DFT results

SnZnO2 (tin zinc oxide) (P4mm, No. 99), under an applied pressure of 6 GPa by PBE+D3(BJ) -> computed VBM–CBM gap 0.6 eV
SiGe (Pm) by HSE06 -> computed minimum direct energy gap 1.221 eV
Al5InSb6 (aluminum indium antimonide) (P31m, No. 157), under biaxial strain of -2% in the (0001) plane by LDA -> εzz (z normal to the (0001) plane) 1.059 %
BrNSr2 (R-3m, No. 166) by MS2 (remark: doubtful: it includes the strain energy of another functional's geometry) -> formation energy from the elements -1.4 eV per atom
Zn2TeS (P4/mmm) by PBEsol -> softest optical mode frequency at q = 0 (negative if unstable) -112.8 1/cm
YPtBi (F-43m), +2% uniaxial strain along [111] by PET-MAD-S 1.6+D3(BJ) (machine-learned potential) -> cell volume per atom 25 Å^3/atom
PtNiGeSi (P21), +2% biaxial strain in the (100) plane by PBEsol -> d_max from Ge to its first coordination shell 2.978 Å, εzz (z normal to the (100) plane) -2.491 %
TiNbN2 (titanium niobium nitride) (P4/mmm, No. 123), under biaxial strain of -1.6% in the (001) plane by optB86b-vdW -> DOS within ~0.2 eV of EF 0.459 states/eV per atom, average electron speed at the Fermi level 7.693 10⁵ m/s, strain energy 12.32 meV/atom, mean in-plane normal stress in the tension-positive convention -12.28 GPa